Relaxed structures from a DFT study of these cases:
- C on O's site with added H near the interface of amorphous Al2O3 on amorphous InGa3Zn2O8
- C on O's site near the interface of amorphous Al2O3 on amorphous InGa3Zn2O8

They can include metastable forms and reference structures, such as a clean host or a free molecule. Learned potentials proposed many of the starting structures, and made any amorphous part.

A periodic cell (Al52CGa30HIn10O157Zn20, charge -1), relaxed in HSE06:
271
Lattice="11 0 0 0 11 0 0 0 25.3497" pbc="T T T"
Ga 8.37 3.98 0.21
O 7.868 9.384 0.222
O 0.28 9.926 0.272
In 2.52 3.927 0.397
Zn 7.562 0.331 0.694
Zn 3.57 0.736 0.681
O 5.608 7.218 0.697
Ga 5.539 5.264 0.93
Ga 9.587 9.11 0.928
Ga 3.439 7.362 0.968
O 3.683 5.494 1.103
O 8.953 5.534 1.128
O 5.769 3.215 1.177
O 1.516 7.748 1.175
In 10.987 6.22 1.25
O 8.986 2.903 1.576
O 0.338 1.011 1.74
O 2.953 2.351 1.685
Zn 10.938 2.9 1.676
O 3.278 10.167 1.738
Zn 1.435 9.747 1.891
O 9.004 10.577 2.123
O 6.307 0.397 2.179
O 9.9 7.841 2.341
O 0.731 4.516 2.357
Ga 6.076 2.141 2.595
O 6.016 5.555 2.749
O 3.947 7.86 2.719
Zn 8.321 6.469 2.754
O 7.266 8.059 3.044
Ga 10.297 0.406 3.165
Zn 8.712 3.748 3.253
Ga 5.635 7.34 3.264
Ga 3.861 9.934 3.441
Ga 2.853 2.075 3.477
In 7.321 10.058 3.462
O 0.413 9.889 3.621
O 4.688 2.587 3.84
O 7.328 2.505 3.892
Zn 4.815 4.623 3.889
O 0.986 6.784 3.873
Ga 10.751 8.128 3.97
O 2.887 0.407 4.141
Ga 1.294 4.877 4.081
O 10.059 1.909 4.266
O 8.73 5.311 4.282
Zn 2.845 7.182 4.263
O 5.45 9.783 4.329
O 1.786 3.018 4.589
O 3.141 5.264 4.614
O 8.719 10.733 4.887
O 3.002 8.958 4.991
O 5.191 7.254 5.099
Ga 8.361 1.587 5.172
Zn 1.656 10.379 5.175
Ga 5.536 2.51 5.539
O 5.972 4.312 5.58
O 10.102 8.085 5.654
O 0.574 4.794 5.829
Zn 10.754 2.986 5.882
Ga 4.673 8.882 5.917
O 6.698 1.182 6.02
In 7.865 5.068 6.197
O 8.79 2.945 6.449
Zn 4.855 5.895 6.37
In 2.47 3.91 6.536
O 4.111 2.521 6.707
Zn 10.849 6.433 6.651
In 9.22 9.652 6.689
O 0.72 10.335 6.804
O 4.651 10.474 6.908
O 7.2 9.223 7.193
Ga 6.407 10.871 7.329
O 1.006 2.571 7.458
O 9.241 5.832 7.453
O 6.362 6.072 7.603
O 3.649 5.177 7.669
O 1.347 7.178 7.655
O 4.277 8.118 7.727
Zn 1.504 0.703 7.927
O 8.912 0.345 7.986
Ga 0.964 8.883 7.997
Ga 4.515 2.019 8.425
In 8.137 2.312 8.438
O 6.214 1.268 8.604
O 10.171 9.05 8.584
Ga 3.958 9.855 8.591
Zn 2.995 6.762 8.713
In 6.249 7.878 8.727
O 3.294 0.738 8.778
Ga 5.529 4.903 8.937
O 7.206 4.083 9.05
Zn 8.9 5.221 9.232
O 2.185 9.564 9.157
Ga 0.43 2.842 9.268
O 9.697 3.328 9.475
O 5.6 9.78 9.547
O 0.327 0.958 9.619
O 4.537 3.413 9.596
Ga 9.729 10.977 9.688
O 1.669 4.086 9.811
O 4.895 6.392 9.886
O 7.845 7.312 9.939
Ga 9.542 7.989 9.974
O 10.228 6.355 10.331
Zn 6.473 0.347 10.414
O 8.341 1.082 10.445
Zn 2.436 0.183 10.573
Ga 3.116 3.371 10.843
O 2.351 7.005 10.806
O 9.762 9.553 11.028
In 0.87 5.502 11.21
In 9.13 2.661 11.625
O 3.347 9.713 11.553
C 2.6 1.764 11.697
Zn 7.704 6.331 11.69
Ga 4.248 6.503 11.673
O 10.885 3.708 11.908
O 5.616 0.948 12.02
O 3.568 4.782 11.999
O 8.127 4.502 12.141
Ga 2.226 8.422 12.115
O 5.955 7.002 12.32
H 3.422 1.473 12.358
Zn 4.707 10.323 12.64
O 10.215 1.231 12.844
Ga 1.107 1.383 12.85
Ga 9.846 9.106 12.836
O 8.425 7.875 12.953
O 0.549 8.192 12.964
O 3.455 7.482 13.159
Ga 6.165 1.96 13.395
O 0.784 5.551 13.357
O 1.468 10.724 13.543
Al 0.032 4.001 13.638
Ga 6.688 8.123 13.583
O 7.99 2.203 13.661
O 5.928 3.736 13.707
Zn 4.033 4.21 13.733
Al 7.805 4.116 13.836
O 6.241 9.935 13.801
O 1.136 2.757 14.126
Al 0.697 6.982 14.298
O 9.612 10.037 14.396
Ga 9.419 1.002 14.556
O 9.541 4.095 14.603
O 7.456 5.616 14.807
Al 3.68 7.482 14.959
O 5.45 1.369 15.069
O 4.158 5.694 15.106
O 5.761 7.578 15.142
O 3.315 9.313 15.149
Al 1.882 10.423 15.158
O 10.274 7.257 15.266
Al 6.377 10.861 15.331
O 2.025 6.783 15.388
O 3.243 3.417 15.482
Al 5.842 5.752 15.665
Al 8.746 6.465 15.747
Al 9.907 8.975 15.827
O 7.988 0.371 15.861
O 10.464 1.89 15.95
Al 1.388 2.475 15.859
Al 2.512 5.093 15.919
O 2.235 0.917 16.032
Al 4.745 2.698 16.147
O 8.258 8.206 16.105
O 0.578 9.612 16.117
O 0.828 4.253 16.202
Al 9.85 3.584 16.405
O 5.813 4.098 16.512
O 5.709 9.796 16.535
Al 6.576 8.201 16.759
Al 4.032 9.384 16.775
O 8.122 2.863 16.957
O 8.998 5.176 16.954
O 4.051 7.66 17.014
O 6.7 6.357 17.205
Al 8.02 1.194 17.449
Al 7.342 4.391 17.389
O 4.339 1.907 17.637
O 2.679 5.287 17.657
O 2.864 10.185 17.692
O 1.575 2.499 17.823
Al 1.101 9.594 17.842
Al 2.699 1.004 17.925
Al 1.203 4.333 18.235
Al 2.902 6.965 18.163
O 6.589 0.609 18.319
O 10.336 3.458 18.252
O 1.45 7.934 18.277
O 10.261 9.091 18.279
O 9.395 0.801 18.494
O 6.89 8.531 18.476
O 0.91 0.197 18.639
Al 10.958 1.8 18.575
O 0.16 5.731 18.612
Al 7.303 6.828 18.946
Al 9.52 5.047 18.991
Al 10.793 7.431 19.009
O 7.558 4.76 19.107
O 9.036 6.842 19.127
Al 5.182 1.544 19.197
Al 6.436 10.068 19.394
Al 9.518 10.262 19.4
O 3.459 0.925 19.671
O 4.78 9.359 19.651
O 3.537 6.812 19.784
O 1.928 4.255 20.04
O 6.004 2.907 20.123
O 6.022 6.44 20.106
O 8.01 10.072 20.244
O 0.513 1.901 20.292
Al 1.025 0.16 20.514
Al 6.196 4.697 20.524
O 5.784 0.466 20.616
Al 4.965 7.834 20.637
O 2.138 9.745 20.61
O 9.84 4.7 20.717
O 0.233 7.488 20.724
Al 3.818 10.457 20.679
Al 2.993 5.487 20.789
O 10.467 10.375 20.844
Al 1.379 3.056 21.226
O 4.425 4.604 21.377
Al 6.627 1.818 21.466
Al 1.784 8.148 21.547
Al 0.121 5.815 21.563
O 6.304 8.587 21.619
O 1.887 6.257 21.922
O 3.653 8.234 21.88
Al 7.665 9.569 21.906
O 8.301 2.353 21.967
O 7.237 4.885 22.034
Al 8.908 4.201 22.15
O 2.753 2.454 22.239
O 1.079 0.401 22.31
O 0.524 4.012 22.402
O 3.98 10.943 22.481
Al 4.195 3.394 22.645
Al 10.685 10.191 22.631
O 9.155 9.068 22.743
O 7.17 0.11 22.847
O 5.684 2.458 22.834
O 9.874 6.037 22.814
Al 2.554 0.842 23.046
O 0.876 8.832 23.051
Al 6.634 5.802 23.431
O 5.064 6.423 23.42
Al 8.498 1.373 23.458
Al 4.289 7.95 23.469
Al 5.441 10.837 23.518
Al 9.326 7.487 23.563
O 9.998 0.498 23.891
O 9.309 3.766 23.927
O 7.645 7.136 24.028
Al 0.074 4.003 24.063
O 5.457 9.178 24.14
O 4.095 3.505 24.403
O 2.961 8.061 24.627
O 2.142 0.599 24.703
Al 5.75 2.607 24.757
O 6.696 4.621 24.817
Al 1.126 8.419 24.788
O 5.142 0.89 24.895
O 7.558 1.923 24.856
O 0.959 5.179 25.016
O 10.334 7.734 25.005
O 0.548 2.629 25.071
Al 6.652 8.225 25.052
Al 0.43 0.788 25.227

A periodic cell (Al52CGa30HIn10O157Zn20, charge -1), relaxed in HSE06:
271
Lattice="11 0 0 0 11 0 0 0 25.3497" pbc="T T T"
Ga 8.356 3.937 0.21
O 7.851 9.364 0.206
O 0.266 9.897 0.261
In 2.516 3.896 0.398
Zn 7.525 0.311 0.697
Zn 3.575 0.679 0.67
O 5.589 7.191 0.677
Ga 5.53 5.25 0.948
Ga 9.567 9.087 0.91
Ga 3.431 7.334 0.984
O 3.672 5.464 1.106
O 8.929 5.494 1.124
O 5.768 3.195 1.187
In 10.959 6.193 1.233
O 1.499 7.715 1.173
O 8.967 2.859 1.583
Zn 10.916 2.87 1.646
O 0.313 0.983 1.728
O 2.951 2.301 1.667
O 3.259 10.111 1.73
Zn 1.411 9.702 1.884
O 8.957 10.546 2.118
O 6.267 0.365 2.189
O 0.713 4.48 2.321
O 9.849 7.806 2.306
Ga 6.029 2.111 2.605
Zn 8.268 6.41 2.744
O 5.973 5.54 2.781
O 3.915 7.81 2.754
Ga 10.251 0.387 3.138
O 7.229 8.004 3.087
Zn 8.7 3.661 3.278
Ga 5.594 7.312 3.368
Ga 3.819 9.864 3.445
Ga 2.818 2.023 3.455
In 7.267 10.011 3.463
O 0.349 9.849 3.581
O 4.64 2.553 3.844
O 7.262 2.468 3.926
Zn 4.755 4.596 3.9
O 0.901 6.742 3.875
Ga 10.669 8.097 3.949
O 2.852 0.353 4.122
Ga 1.23 4.821 4.054
O 9.973 1.871 4.258
O 8.683 5.248 4.278
Zn 2.76 7.136 4.287
O 5.398 9.692 4.345
O 1.731 2.951 4.557
O 3.061 5.216 4.577
O 8.637 10.699 4.896
O 2.927 8.915 5.007
Zn 1.579 10.353 5.123
Ga 8.273 1.529 5.2
O 5.122 7.194 5.185
Ga 5.48 2.466 5.547
O 5.904 4.279 5.602
O 9.959 8.034 5.606
O 0.467 4.7 5.777
Zn 10.681 2.896 5.871
Ga 4.581 8.834 5.966
O 6.617 1.13 6.072
In 7.806 4.995 6.178
O 8.717 2.877 6.481
In 2.385 3.851 6.495
Zn 4.78 5.821 6.462
Zn 10.723 6.359 6.535
O 4.052 2.497 6.708
In 9.129 9.632 6.685
O 0.489 10.316 6.656
O 4.534 10.438 6.932
O 7.115 9.207 7.201
O 0.951 2.458 7.426
O 9.172 5.75 7.446
Ga 6.277 10.828 7.413
O 1.244 7.127 7.463
O 3.439 5.177 7.629
O 6.309 5.993 7.675
O 4.199 8.07 7.799
Ga 0.813 8.81 7.788
Zn 1.453 0.555 7.853
O 8.911 0.31 8.064
Ga 4.468 2.029 8.43
In 8.094 2.243 8.49
O 10.088 8.945 8.524
Ga 3.847 9.836 8.636
O 6.158 1.265 8.662
Zn 2.801 6.714 8.658
In 6.183 7.869 8.746
O 3.228 0.783 8.814
O 2.008 9.671 8.818
Ga 5.637 4.901 9.084
Ga 0.426 2.771 9.217
O 7.248 4.026 9.202
Zn 8.904 5.126 9.227
O 9.704 3.235 9.499
O 5.547 9.81 9.485
O 4.522 3.466 9.556
O 0.34 0.905 9.688
O 1.608 4.064 9.777
Ga 9.69 10.954 9.756
O 4.945 6.379 9.983
O 7.752 7.416 10.005
Ga 9.471 7.979 9.958
O 10.028 6.296 10.404
Zn 2.195 0.315 10.476
Zn 6.359 0.282 10.526
O 8.285 1.026 10.533
O 2.059 6.96 10.58
Ga 3.112 3.473 10.79
O 9.816 9.522 11.027
In 0.73 5.447 11.168
O 3.089 9.711 11.212
C 2.633 1.859 11.675
In 9.142 2.592 11.675
Zn 7.896 6.324 11.744
Ga 4.522 6.445 11.785
Ga 2.208 8.292 11.871
O 10.903 3.633 11.967
O 3.646 4.8 12.01
O 5.465 0.869 12.116
O 8.187 4.453 12.178
H 3.363 1.903 12.499
O 6.149 6.932 12.461
Zn 3.763 10.961 12.525
O 10.319 1.125 12.888
Ga 1.139 1.504 12.852
Ga 9.905 9.118 12.867
O 3.526 7.52 12.981
O 8.569 7.836 12.996
O 0.658 8.301 12.99
O 0.688 5.624 13.307
Ga 6.222 1.819 13.44
O 1.997 10.944 13.542
Ga 6.822 8.232 13.602
O 8.056 2.121 13.659
O 5.992 3.627 13.71
Al 0.046 4.047 13.681
Zn 4.129 4.165 13.731
Al 7.822 4.072 13.859
O 6.63 10.008 13.861
O 1.198 2.825 14.142
Al 0.746 7.045 14.28
O 9.755 10.023 14.463
Ga 9.481 0.951 14.615
O 9.561 4.057 14.636
O 7.513 5.588 14.827
Al 3.779 7.501 14.82
O 4.242 5.712 15.023
O 5.814 7.607 15.131
O 3.439 9.286 15.136
O 5.548 1.34 15.151
Al 2.064 10.449 15.19
O 2.134 6.79 15.28
O 10.377 7.266 15.335
Al 6.518 10.835 15.373
O 3.324 3.434 15.479
Al 5.9 5.791 15.657
Al 8.82 6.469 15.734
O 8.111 0.375 15.943
Al 1.453 2.511 15.878
Al 2.599 5.123 15.895
Al 10.004 8.977 15.948
O 10.548 1.901 15.974
O 2.315 0.963 16.055
O 8.322 8.191 16.108
O 0.729 9.628 16.067
Al 4.825 2.703 16.157
O 0.904 4.287 16.191
Al 9.876 3.576 16.424
O 5.856 4.128 16.504
O 5.799 9.793 16.57
Al 6.649 8.199 16.765
Al 4.135 9.343 16.777
O 8.159 2.884 16.977
O 9.055 5.187 16.963
O 4.142 7.64 17.061
O 6.75 6.363 17.21
Al 7.38 4.43 17.381
Al 8.069 1.223 17.497
O 2.737 5.311 17.639
O 2.959 10.202 17.641
O 4.398 1.949 17.659
O 1.636 2.523 17.829
Al 1.214 9.614 17.796
Al 2.774 1.028 17.92
O 10.284 9.105 18.127
O 10.392 3.466 18.244
Al 1.259 4.353 18.214
Al 2.966 6.977 18.176
O 6.636 0.622 18.343
O 1.504 7.954 18.261
O 9.456 0.818 18.512
O 6.953 8.53 18.49
O 0.977 0.193 18.608
Al 0.02 1.805 18.555
O 0.211 5.744 18.586
Al 9.568 5.06 18.969
Al 7.349 6.827 18.958
Al 10.847 7.435 18.969
O 7.597 4.782 19.105
O 9.09 6.862 19.119
Al 5.232 1.552 19.205
Al 6.477 10.061 19.394
Al 9.559 10.246 19.351
O 4.818 9.356 19.647
O 3.506 0.927 19.664
O 3.558 6.814 19.808
O 1.95 4.264 20.038
O 6.051 2.909 20.132
O 6.053 6.442 20.111
O 8.062 10.087 20.231
O 0.556 1.883 20.275
Al 1.069 0.143 20.489
Al 6.229 4.697 20.525
O 5.813 0.462 20.627
Al 4.998 7.835 20.645
O 2.193 9.743 20.595
O 9.874 4.701 20.692
O 0.283 7.49 20.688
Al 3.87 10.466 20.675
Al 3.018 5.483 20.802
O 10.53 10.31 20.787
Al 1.394 3.054 21.213
O 4.447 4.587 21.377
Al 6.657 1.819 21.477
Al 0.144 5.819 21.539
Al 1.823 8.145 21.533
O 6.341 8.603 21.603
O 1.902 6.25 21.93
O 3.681 8.231 21.888
Al 7.7 9.58 21.89
O 8.33 2.348 21.973
O 7.264 4.875 22.035
Al 8.948 4.215 22.143
O 2.759 2.443 22.233
O 1.09 0.381 22.286
O 0.521 3.993 22.392
O 3.999 10.945 22.479
Al 4.206 3.376 22.643
Al 10.712 10.167 22.596
O 9.181 9.056 22.722
O 5.699 2.447 22.839
O 9.876 6.031 22.775
O 7.193 0.103 22.851
Al 2.559 0.826 23.035
O 0.898 8.816 23.037
Al 6.641 5.774 23.434
O 5.077 6.407 23.396
Al 8.518 1.366 23.461
Al 9.325 7.471 23.541
Al 4.285 7.924 23.483
Al 5.459 10.82 23.513
O 10.016 0.479 23.871
O 9.318 3.767 23.932
O 7.65 7.114 24.022
Al 0.084 3.974 24.057
O 5.454 9.159 24.133
O 4.092 3.477 24.402
O 2.956 8.027 24.636
O 2.143 0.563 24.69
Al 5.751 2.596 24.76
O 6.682 4.594 24.821
Al 1.122 8.388 24.778
O 5.163 0.866 24.901
O 7.569 1.914 24.859
O 0.959 5.154 25.008
O 10.332 7.707 24.982
Al 6.642 8.197 25.041
O 0.553 2.597 25.058
Al 0.43 0.754 25.212

A periodic cell (Al52CGa30In10O157Zn20, charge +6), relaxed in r2SCAN:
270
Lattice="11 0 0 0 11 0 0 0 25.3497" pbc="T T T"
Ga 8.219 3.837 0.226
O 7.763 9.391 0.223
O 0.254 9.879 0.299
In 2.443 3.856 0.428
O 5.418 7.114 0.415
Zn 7.182 0.261 0.579
Zn 3.572 0.715 0.736
Ga 5.479 5.215 0.94
Ga 9.516 9.132 0.89
Ga 3.4 7.261 0.981
O 8.797 5.453 1.053
O 5.854 3.247 1.223
O 3.618 5.402 1.189
In 10.868 6.166 1.211
O 1.484 7.68 1.204
O 8.943 2.863 1.661
Zn 10.887 2.861 1.732
O 0.34 0.998 1.781
O 2.996 2.321 1.75
Zn 1.481 9.614 1.85
O 3.229 10.315 2.003
O 8.995 10.502 2.16
O 6.27 0.435 2.306
O 9.798 7.775 2.267
O 0.587 4.504 2.443
Zn 8.162 6.513 2.589
Ga 6.19 2.205 2.672
O 6.002 5.583 2.747
O 3.944 7.829 2.752
O 7.13 8.1 2.914
Ga 10.299 0.325 3.141
Zn 8.691 3.96 3.168
Ga 5.597 7.314 3.417
Ga 2.965 2.019 3.514
In 7.351 10.062 3.48
O 0.408 9.78 3.553
Ga 3.965 9.959 3.597
O 4.757 2.638 3.915
Zn 4.783 4.683 3.913
Ga 10.61 8.066 3.877
O 7.422 2.652 3.994
O 0.892 6.77 4.039
Ga 1.172 4.845 4.142
O 8.748 5.499 4.213
Zn 2.775 7.159 4.265
O 10.263 1.714 4.42
O 3.041 0.47 4.529
O 5.535 9.763 4.523
O 1.828 2.93 4.635
O 3.077 5.236 4.624
O 8.696 10.786 4.933
Zn 1.597 10.073 4.993
O 3.123 8.893 5.055
Ga 8.497 1.686 5.205
O 5.311 7.136 5.271
Ga 5.679 2.615 5.574
O 10.005 8.218 5.577
O 5.963 4.42 5.655
Zn 0.563 1.817 5.802
O 6.777 1.238 6.012
O 0.68 4.84 5.98
Ga 4.786 8.793 6.018
In 7.929 5.226 6.115
In 2.607 3.972 6.434
O 8.775 3.055 6.545
Zn 10.965 6.709 6.458
Zn 3.08 0.778 6.631
Zn 5.012 5.842 6.712
In 9.2 9.714 6.692
O 1.265 10.813 6.707
O 4.259 2.412 6.857
O 4.61 10.516 7.046
O 1.494 7.666 7.135
Zn 10.379 4.152 7.235
O 7.209 9.333 7.249
O 9.465 5.854 7.346
Ga 6.419 10.979 7.258
O 1.483 2.43 7.404
O 3.511 5.205 7.804
O 6.635 5.93 7.819
O 4.601 8.089 7.806
Ga 1.226 9.322 7.826
O 9.287 0.395 7.996
Zn 2.901 7.094 8.253
In 8.463 2.252 8.533
O 10.479 9.156 8.521
O 6.483 1.258 8.671
Ga 4.786 2.077 8.684
In 6.555 7.916 8.786
Ga 4.195 9.903 8.834
O 10.317 3.333 9.029
O 3.641 0.788 9.22
Ga 0.976 2.531 9.207
O 2.454 9.395 9.181
Ga 6.438 4.933 9.394
O 5.034 3.681 9.504
Ga 10.075 10.827 9.649
O 7.844 3.869 9.688
Ga 3.501 4.649 9.796
O 8.281 7.464 9.845
O 5.765 9.696 9.802
O 0.639 0.837 9.886
Ga 10.022 7.908 9.892
O 1.895 3.838 10.121
O 3.111 6.489 10.063
O 5.877 6.382 10.396
O 10.884 6.36 10.378
Zn 2.261 0.001 10.469
Zn 6.748 0.31 10.452
O 8.702 0.95 10.525
In 9.561 4.716 10.58
O 10.075 9.44 11.017
In 1.623 5.86 11.5
Ga 4.382 6.779 11.593
Zn 7.48 6.996 11.584
O 5.733 0.919 11.935
O 3.801 4.935 11.874
O 3.092 10.162 11.924
Ga 9.392 1.713 12.039
O 10.265 3.297 12.057
O 8.281 5.31 12.13
Zn 4.973 10.132 12.329
O 5.524 8.068 12.362
O 10.804 0.548 12.576
O 2.824 7.289 12.56
Ga 9.823 9.149 12.849
O 8.249 8.179 12.968
Ga 2.219 8.974 12.978
O 0.468 5.418 13.19
O 0.456 8.272 13.229
C 0.706 0.829 13.44
Ga 6.365 1.753 13.414
O 8.265 1.419 13.492
O 6.319 3.603 13.453
Zn 4.389 4.215 13.533
Al 7.843 4.538 13.627
Al 10.876 3.83 13.728
Ga 6.635 8.418 13.826
O 0.868 2.047 13.868
O 1.397 10.877 13.894
O 6.199 10.187 14.015
Al 0.531 6.82 14.293
O 9.27 3.858 14.546
O 9.635 10.005 14.509
O 3.039 9.094 14.713
O 7.374 5.821 14.753
Ga 9.102 0.692 15.005
O 4.199 5.769 14.958
O 5.516 1.507 15.124
O 3.368 3.413 15.155
O 1.97 6.625 15.245
Al 3.618 7.484 15.277
O 5.678 7.691 15.272
O 0.822 4.016 15.395
O 10.18 7.114 15.374
Al 2.058 10.301 15.608
Al 6.099 10.912 15.6
Al 2.489 4.935 15.668
Al 5.815 5.845 15.699
Al 1.174 2.306 15.82
O 10.328 1.789 15.95
Al 8.583 6.491 15.924
Al 9.931 8.867 15.896
O 2.265 0.981 16.052
O 7.777 0.188 16.175
Al 4.678 2.738 16.154
O 8.229 8.276 16.162
O 0.546 9.55 16.217
Al 9.495 3.402 16.392
O 5.725 4.177 16.478
O 5.46 9.741 16.713
Al 6.588 8.298 16.842
O 8.827 5.026 16.899
O 7.9 2.701 17.017
O 3.848 7.598 17.114
O 6.725 6.41 17.206
Al 7.201 4.285 17.44
O 2.733 10.097 17.4
O 2.487 5.121 17.465
Al 7.811 1.095 17.718
O 4.253 1.96 17.675
O 1.43 2.543 17.717
Al 4.163 9.219 17.778
Al 2.618 1.034 17.929
Al 0.996 9.506 17.971
O 10.204 3.386 18.153
Al 2.737 6.732 18.214
O 1.382 7.831 18.344
Al 1.185 4.246 18.399
O 10.205 9.028 18.367
O 6.388 0.483 18.483
O 9.319 0.748 18.542
O 0.887 0.207 18.581
Al 10.839 1.753 18.58
O 0.102 5.626 18.587
O 6.829 8.509 18.579
Al 9.44 4.94 18.992
Al 7.23 6.787 18.988
Al 10.708 7.331 19.046
O 7.488 4.635 19.127
O 8.969 6.738 19.054
Al 5.043 1.444 19.292
O 4.555 9.305 19.475
Al 9.439 10.213 19.466
O 3.322 0.796 19.645
Al 6.324 9.899 19.697
O 3.483 6.635 19.811
O 1.9 4.172 20.085
O 5.986 6.306 20.129
O 5.956 2.744 20.204
O 0.44 1.893 20.262
O 7.964 10.207 20.341
Al 0.97 0.152 20.51
Al 6.154 4.538 20.544
O 1.985 9.674 20.508
O 5.547 0.307 20.742
O 9.809 4.639 20.714
O 0.11 7.388 20.766
Al 3.707 10.295 20.795
Al 2.945 5.383 20.899
Al 4.95 7.517 20.946
O 10.432 10.344 20.864
Al 1.3 2.978 21.284
O 6.255 8.74 21.302
O 4.382 4.479 21.436
Al 1.653 8.127 21.534
Al 6.605 1.618 21.556
Al 0.061 5.746 21.634
O 3.571 8.422 21.814
O 8.259 2.322 21.955
O 7.178 4.816 22.034
O 1.848 6.256 21.966
Al 7.628 9.614 21.978
Al 8.839 4.149 22.131
O 1.014 0.395 22.308
O 2.671 2.393 22.274
O 0.493 3.995 22.435
O 3.845 10.902 22.585
Al 4.141 3.254 22.675
Al 10.62 10.192 22.658
O 7.09 0.13 22.849
O 5.09 6.691 22.78
O 9.097 9.037 22.776
O 5.59 2.272 22.896
O 9.772 5.909 22.878
O 0.816 8.82 23.05
Al 2.451 0.811 23.117
Al 6.513 5.814 23.338
Al 4.177 8.067 23.446
Al 5.374 10.923 23.511
Al 8.646 1.63 23.561
Al 9.245 7.425 23.56
O 9.269 3.539 23.921
O 9.996 0.517 23.955
O 7.53 7.138 23.961
Al 0.02 3.963 24.096
O 5.431 9.207 24.05
O 4.038 3.438 24.44
O 2.896 8.005 24.628
O 6.525 4.611 24.713
O 2.123 0.552 24.789
Al 5.709 2.618 24.787
Al 1.056 8.364 24.78
O 7.511 1.988 24.902
O 5.214 0.828 25.041
O 0.894 5.165 25.032
O 10.262 7.698 24.994
Al 6.573 8.228 25.013
O 0.559 2.615 25.123
Al 0.405 0.75 25.291
